DFT results

rhombohedral BiFeO3(11-20)/cubic Ge(110) heterojunction by r2SCAN+rVV10 with HSE06 band edges => valence offset (film less substrate) -2.51 eV, conduction offset (film less substrate) 0.20 eV
ScAl3 on a SiGe(001) substrate by r2SCAN with HSE06 band edges (remark: this method failed its lab check) => electron barrier 0.50 eV, hole barrier 0.54 eV
orthorhombic Ba2ZnSb2(110) with an orthorhombic ZrPtGe(001) overlayer by r2SCAN+rVV10 (remark: this method failed a lab check: work of separation) => work of separation 1.28 J/m²
tetragonal AlInAs2(112) [zincblende (110)] with a cubic CdTe(110) overlayer by r2SCAN+rVV10 => work of separation 0.46 J/m², shortest distance across 2.62 Å, interface dipole -0.08 eV
Pb on a CdSe(0001) substrate by r²SCAN => interface energy 0.12 J/m²
Nb2O5(100) (B-type pentoxide type) with a Pd(001) overlayer by r2SCAN+rVV10 with HSE06 band edges => electron barrier 0.60 eV
La-terminated La2SiO5(010) (X1 oxyorthosilicate type) with a CuZn(110) overlayer by r2SCAN+rVV10 => spacing 2.32 Å
monoclinic TaSb2(20-1) with a cubic LuPd(110) overlayer by r2SCAN+rVV10 => work of separation 2.12 J/m², shortest distance across 2.69 Å, contact potential -1.40 eV
largely disordered LaTa on amorphous ZrO2 by r²SCAN (remark: a learned potential made the glass) => work function of the parted electrode 2.912 eV, unrelaxed work of separation 4.533 J/m²
AuCu on an AlGaN2(10-10) substrate by r2SCAN with HSE06 band edges (remark: this method failed its lab check) => electron barrier 2.14 eV, hole barrier 2.05 eV
C-doped NiSi(100)/Si(111) interface (C on Si site), incorporated dose: 1.3x10^14 at/cm2 by HSE06 (remark: another sort of site lies lower; the contact is strongly strained; an idealized interface; the same calculation in r2SCAN failed its lab check) => segregation energy (from the interior of Si) -0.29 eV, segregation energy (from the interior of NiSi) -2.61 eV, partition energy (inside NiSi less inside Si) 2.32 eV
tetragonal Mo5Si3(100) with an α-Th(100) overlayer by r2SCAN+rVV10 => work of separation 3.50 J/m², shortest distance across 2.76 Å, contact potential -0.65 eV
C(001) (diamond structure) with an In(101) overlayer by r2SCAN+rVV10 (remark: this method failed its lab check) => work of separation 1.87 J/m², work of adhesion (at most twice the metal's surface energy) 1.03 J/m², contact angle 0 degrees [observed: In on C (graphite): work of adhesion = 0.105 J/m² (liquid metal, contact angle)]
monoclinic Ga2O3(100) with a tetragonal Sr2Nb5O9(001) overlayer by r2SCAN+rVV10 => shortest distance across 2.12 Å, interface dipole -1.04 eV
P-6m2 WC(11-20) on P4bm Ba2TiSi2O8(100) by r2SCAN+rVV10 with HSE06 band edges (remark: this method failed a lab check: a barrier's change between two metals on one substrate) => electron barrier 1.53 eV, hole barrier 4.33 eV
a-HfO2 with a Pd3Be metal gate by r²SCAN (remark: a learned potential made the glass) => work function of the parted electrode 4.621 eV, unrelaxed work of separation 1.647 J/m²
phosphorene with an orthorhombic Si2N2O(010) overlayer, which rearranged by r2SCAN+rVV10 (remark: this method missed its lab check) => electronic permittivity of the film along the normal 3.27
I-42d CuAlTe2(110) on P63/mmc MoSe2(0001) by r2SCAN+rVV10 with HSE06 band edges => valence offset (film less substrate) -0.02 eV, conduction offset (film less substrate) 0.69 eV
MnPS4 bilayer by r2SCAN+rVV10 (remark: this method failed a lab check: work of separation) => work of separation 0.251 J/m²
chalcopyrite MgGeP2(100) with a tetragonal Zr3Si(100) overlayer by r2SCAN+rVV10 (remark: this method failed a lab check: work of separation) => work of separation 3.24 J/m²
tetragonal Ba2TiSi2O8(100) covered by cubic LaPd3(111) by r2SCAN+rVV10 with HSE06 band edges (remark: this method failed a lab check: a barrier's change between two metals on one substrate) => electron barrier 1.16 eV, hole barrier 4.70 eV
hexagonal Ho(10-11) with a NaCl-type NdTe(100) overlayer by r2SCAN+rVV10 => work of separation 1.53 J/m², shortest distance across 3.03 Å, contact potential -0.16 eV
TeO2(101) (paratellurite type) with an Au(111) overlayer by r2SCAN+rVV10 => spacing 2.56 Å
Pm-3m LaCd(100) on I4/mmm Pr2O2Te(102) by r2SCAN+rVV10 (remark: this method failed a lab check: work of separation) => work of separation 1.28 J/m²